First-principles data

* Cl₈KScSn₂ (P1̄, No. 2): r2SCAN+rVV10 mean Bader charge on potassium atoms 0.87 e, mean Bader charge on scandium atoms 2.01 e, mean Bader charge on tin atoms 1.35 e, mean Bader charge on chlorine atoms -0.70 e
* ScPd2Si2 (I4/mmm): r2SCAN main component V_zz of the EFG tensor at Sc 0.60 ×10²¹ V/m², Sc quadrupolar asymmetry parameter η_Q 0.00, Sc quadrupolar coupling magnitude 3.20 MHz, Sc NQR frequency ν_NQR (highest line) 0.686 MHz, main component V_zz of the EFG tensor at Pd 1.62 ×10²¹ V/m², Pd quadrupolar asymmetry parameter η_Q 0.00
* Pt₃Rh₃V₂ (Pm, No. 6): r2SCAN free-carrier plasma frequency 3.54 eV, root-mean-square Fermi velocity 2.81 ×10⁵ m/s, figure of merit ρ_0λ 12.1 ×10⁻¹⁶ Ω m², minimum plasma frequency 3.28 eV, ω_p,max 3.72 eV, best-axis ρλ 11.7 ×10⁻¹⁶ Ω m²
* ordered TaW₁.₅Mo₀.₅ (Cmmm, No. 65): r2SCAN N(E_F) 0.41 per eV per atom
* Ag₂BaEu (Pmn2₁, No. 31): r2SCAN N(E_F) 0.65 per eV per atom
* Nb₂Ni₂Zn (P4/mbm, No. 127): r2SCAN interband ε_2 averaged over 800–2500 nm 40
* Au2Sn3 (C2/m): r2SCAN ρ × λ (worst axis) 27.1 ×10⁻¹⁶ Ω m²
* GeMgRu₂ (Cmcm, No. 63): r2SCAN 450 nm reflectance 50 %, 550 nm reflectance 57 %, 633 nm reflectance 59 %, 650 nm reflectance 60 %
* Al₁₃Au₉Ba₄ (P6̄m2, No. 187): r2SCAN volume-normalized absorption cross section of a small nanosphere in water (400–700 nm) 21 μm²/μm³, volume-normalized absorption cross section of a small nanosphere in water (700–1350 nm) 4.9 μm²/μm³
* cubic Mn₇O₁₂Pb: r2SCAN+U DOS at the Fermi level (SOC included) 0.13 per eV per atom
* At₆Li₂Pu (P3̄1m, No. 162): r2SCAN+rVV10 nearest-neighbour bond length d(Li–At) 3.08 Å, nearest-neighbour bond length d(Pu–At) 3.10 Å
* F₆InSc (R3̄, No. 148): r2SCAN modulus of rigidity (G) 22.7 GPa, Young's modulus 42.7 GPa, Poisson ratio -0.06, ρ 3.72 g cm⁻³, bulk modulus 7.9 GPa, universal elastic anisotropy index 6.1